Task: estimate the ωB97M-V//ωB97X-D3(BJ) result for the gas-phase dissociation Mn(CF3)(CO)4⁺ → Mn(CF3)(CO)3⁺ (rearranged) + CO (remark: not checked against measurements; far from the other functionals; a ground state's spin is unsure).
Answer: ΔE of dissociation at 0 K 0.12 eV

Q: What does ωB97M-V//ωB97X-D3(BJ) give for the gas-phase dissociation Y(NH2)(OiPr)2⁺ → Y(NH2)(OiPr)⁺ + OiPr (remark: not checked against measurements)?
A: The ΔE of dissociation at 0 K is 2.33 eV.

Q: What does ωB97M-V//ωB97X-D3(BJ) give for the gas-phase dissociation Sc(NH2)(OiPr)2⁻ → Sc(NH2)(OiPr)⁻ + OiPr (remark: not checked against measurements)?
A: The ΔE of dissociation at 0 K is 4.55 eV.

Q: What does ωB97M-V//ωB97X-D3(BJ) give for the gas-phase dissociation HfCl2(NMe2)2⁺ → HfCl2(NMe2) + NMe2⁺ (rearranged) (remark: not checked against measurements)?
A: The ΔE of dissociation at 0 K is 2.01 eV.

Q: What does ωB97M-V//ωB97X-D3(BJ) give for the gas-phase dissociation SiCl3(iPr-amd)⁻ → SiCl2(iPr-amd) + Cl⁻ (iPr-amd: N,N'-diisopropylacetamidinato) (remark: not checked against measurements)?
A: The ΔE of dissociation at 0 K is 1.37 eV.

Task: estimate the ωB97M-V//ωB97X-D3(BJ) result for isolated SeCl(NiPr<sub>2</sub>)⁺ dissociating to SeCl and NiPr<sub>2</sub>⁺ in a rearranged form (remark: not checked against measurements; the ion is at best metastable).
Answer: ΔE of dissociation at 0 K -0.95 eV

Task: estimate the ωB97M-V//ωB97X-D3(BJ) result for the splitting of Mn(NH2)(CO)3⁺ in vacuum into neutral Mn(CO)3 and the NH2 cation (remark: not checked against measurements; unsure, as CCSD(T) disagrees; the double hybrid and the other functionals disagree; a ground state's spin is unsure).
Answer: ΔE of dissociation at 0 K 7.73 eV

Task: estimate the ωB97M-V//ωB97X-D3(BJ) result for the gas-phase dissociation W(vtms)(CO)4⁻ (rearranged) → W(vtms)(CO)3⁻ (rearranged) + CO (vtms: vinyltrimethylsilane) (remark: not checked against measurements).
Answer: ΔE of dissociation at 0 K 1.53 eV

Task: estimate the ωB97M-V//ωB97X-D3(BJ) result for the gas-phase dissociation Y(OEt)3⁺ → Y(OEt)2⁺ + OEt (remark: not checked against measurements; a structure keeps a stray imaginary mode).
Answer: ΔE of dissociation at 0 K 1.56 eV

Task: estimate the ωB97M-V//ωB97X-D3(BJ) result for the gas-phase dissociation of rearranged Sc(OAc)<sub>3</sub>⁺ into Sc(OAc)<sub>2</sub>⁺ + OAc (remark: not checked against measurements).
Answer: ΔE of dissociation at 0 K 1.73 eV

Task: estimate the ωB97M-V//ωB97X-D3(BJ) result for the gas-phase dissociation WCl5(thf)⁺ → WCl5 + THF⁺ (thf: tetrahydrofuran) (remark: not checked against measurements; far from the other functionals).
Answer: ΔE of dissociation at 0 K 2.20 eV

Task: estimate the ωB97M-V//ωB97X-D3(BJ) result for the gas-phase dissociation TiPh(OMe)3⁻ → TiPh(OMe)2⁻ + OCH3 (remark: not checked against measurements).
Answer: ΔE of dissociation at 0 K 4.36 eV

Task: estimate the ωB97M-V//ωB97X-D3(BJ) result for the gas-phase dissociation SiCl3(hmds)⁺ → SiCl3 + hmds⁺ (rearranged) (hmds: bis(trimethylsilyl)amido) (remark: not checked against measurements).
Answer: ΔE of dissociation at 0 K 1.70 eV

Q: What does ωB97M-V//ωB97X-D3(BJ) give for the gas-phase dissociation Pt(OH)(Me-amd)⁺ → Pt(Me-amd) + OH⁺ (Me-amd: N,N'-dimethylacetamidinato) (remark: not checked against measurements)?
A: The ΔE of dissociation at 0 K is 9.64 eV.

Task: estimate the ωB97M-V//ωB97X-D3(BJ) result for the gas-phase dissociation Y(OH)(OiPr)2⁺ → Y(OH)(OiPr)⁺ + OiPr (remark: not checked against measurements).
Answer: ΔE of dissociation at 0 K 1.75 eV

Task: estimate the ωB97M-V//ωB97X-D3(BJ) result for the gas-phase dissociation W(CO)4(NMe3)⁻ → W(CO)3(NMe3)⁻ + CO (remark: not checked against measurements).
Answer: ΔE of dissociation at 0 K 2.10 eV